First-principles data

When chd adsorbed on Mo(110) precovered with 10.7 O per nm² (1.12 nm² cell, chd: 1,3-cyclohexadiene) is calculated with RPBE//rev-vdW-DF2 (remark: the same calculation in rev-vdW-DF2 missed its lab check on clean surfaces; the layer rearranges into a higher form than its reference, and a lower one may exist; the layer has a lower arrangement that the search missed), the adsorption energy (negative if bound) is -0.17 eV and the change in adsorption energy from the clean surface (positive if weaker) is 0.83 eV.